Computed values

* single Cu adatom at a triangular-microfacet step edge (B step) on the (111) face of Rh: PBEsol shortest distance to an Rh atom at the bottom of the step 2.46 Å, Bader charge at the step's foot 0.16 e, magnitude of the Hirshfeld spin moment at the step's foot 0.00 Bohr magnetons